DFT results

We ran r²SCAN-D4/SMD//B3LYP-D4 on the two-HF pathway for Si–N cleavage of the silicon nitride model cluster Si(NH2)3-N(SiH3)2 in water (with 3 extra water molecules treated explicitly, 1 mol L⁻¹ preassembled etchant, via an associative pathway) (remark: this method missed its lab check; the change with temperature is unreliable; probably overstates the barrier, as another protonated group would leave first; another path, with a much lower barrier, may be taken instead; ωB97M-V's Si-N barriers are far below those from measured etch rates) and found that its log10 of the Eyring rate per bond in s⁻¹ (80 °C, 1 mol/L of preassociated etchant) is 2.3.

We ran r²SCAN + spin-orbit coupling + a Boltzmann size-effect model on L12 TiRh3 (grain-boundary-free, perfectly rough surfaces (p = 0), orientationally averaged) (remark: not checked against measurements; its bulk resistivity comes from a calculation that missed its lab check) and found that its thin-film resistivity at 295 K (5 nm thick) is 19.7 μΩ cm, its thin-film resistivity at 295 K (10 nm thick) is 16.0 μΩ cm, its thin-film resistivity at 295 K (20 nm thick) is 14.1 μΩ cm and its thin-film resistivity at 295 K (50 nm thick) is 13.0 μΩ cm.

When the aqueous oxidation of the Si-Si bond of Si(SiH3)2(OH)-SiH3 (a cluster model of silicon) by H2O2 with H3O⁺ (3 further explicit waters, etchant at 1 mol/L, its parts already together, one-step oxidation) is calculated with ωB97M-V/SMD//B3LYP-D4 (remark: this method missed its lab check), the electronic energy of the reactant complex relative to the separated reactants is -40.1 kJ/mol, the electronic energy of the transition state relative to the separated reactants (2 Si-O bonds form, Si-Si breaks, O-O breaks and 3 H transfers) is 69.2 kJ/mol and the electronic energy of the product complex relative to the separated reactants is -569.6 kJ/mol.

We ran r²SCAN + spin-orbit coupling + Boltzmann transport with a constant mean free path on barium bismuth antimonide (Ba2BiSb2) in #71 (r2SCAN-optimized geometry with lattice parameters a < b < c) (remark: the same calculation in r2SCAN missed its lab check; without dispersion, so weakly bound layers or chains may lie too far apart; a component's sign depends on the scattering that is assumed; so anisotropic that a polycrystal's value can lie far from the mean) and found that its ordinary weak-field Hall coefficient at 295 K (negative if electron-like) (field along a) is -17.8 ×10⁻¹⁰ m³/C, its ordinary weak-field Hall coefficient at 295 K (negative if electron-like) (field along b) is -9.70 ×10⁻¹⁰ m³/C, its ordinary weak-field Hall coefficient at 295 K (negative if electron-like) (field along c) is 7.63 ×10⁻¹⁰ m³/C and its ordinary weak-field Hall coefficient at 295 K (negative if electron-like) (averaged over directions) is -6.64 ×10⁻¹⁰ m³/C.

We ran r2SCAN on Ti segregant at the O-terminated Mo(110)/SiO2(0001) coincidence interface (SiO2 as α-quartz) (ground-state solute site, one solute per 1.19 nm² of interface, lattice-matched at 17:6 surface cells with a 4.7° twist, SiO2 strained by -0.9% and -4.3%) (remark: an idealized interface, with no sites tried inside the SiO2; the partner has distorted) and found that its shortest Ti-O distance from the solute is 1.97 Å, its shortest Ti-Mo distance from the solute is 2.67 Å, its Bader charge of the Ti solute is 1.44 e and its Voronoi volume of the Ti solute is 15.5 Å³.

When the aqueous cleavage of the Si-Si bond of Si(SiH3)(OH)2-SiH3 (a cluster model of silicon) by NH2O⁻ (3 further explicit waters, etchant at 1 mol/L, associative path) is calculated with LC-ωPBE-D3(BJ)/SMD//B3LYP-D4 (remark: this method missed its lab check), the Gibbs energy of the reactant complex relative to the separated reactants (25 °C) is -24.1 kJ/mol, the Gibbs energy of the first transition state relative to the separated reactants (Si-O forms, 25 °C) is 9.7 kJ/mol, the Gibbs energy of the first intermediate relative to the separated reactants (adduct, 25 °C) is -1.7 kJ/mol, the Gibbs energy of the second transition state relative to the separated reactants (Si-Si breaks, 25 °C) is 15.0 kJ/mol, the Gibbs energy of the second intermediate relative to the separated reactants (with the bond broken and a new group on the center, 25 °C) is 2.7 kJ/mol and the Gibbs energy of the third transition state relative to the separated reactants (H transfer, 25 °C) is 3.4 kJ/mol.

We ran r2SCAN on In migration by the vacancy mechanism in TiSi2 in Fddd (on Si's site, paired with a vacancy of Si, axes a < b < c) (remark: this method missed its lab check) and found that its activation energy of diffusion at a fixed vacancy concentration is 0.44 eV.

We ran HSE06 on S on the O site (SO) in indium gallium zinc oxide (InGaZnO4) in #10 (cation-ordered structure, O site coordinated by 3 In + 1 Zn (mean distance 2.12 Å), total magnetic moment 0 μB for q = +4 and 1 μB for q = +3) (remark: it has rearranged away from the named sites; one charge is never the lowest (negative U); an unsure charge correction; such barriers missed their lab check, and real ones can be far lower) and found that its classical capture barrier from the configuration-coordinate curves (hole capture at charge +3) is 0.07 eV.